- (10-10)-oriented RuIr surface (P-3m1, trigonal), 9.4 Å thick layer: r2SCAN+rVV10 density of states within about 0.2 eV of the Fermi level 1.288 states/eV per atom
- Fe3Co2 (I4/mmm, tetragonal): HISS density of states within about 0.2 eV of the Fermi level 0.178 states/eV per atom, spin polarisation near the Fermi level 14.48 %, largest spin moment on one atom 3.335 μB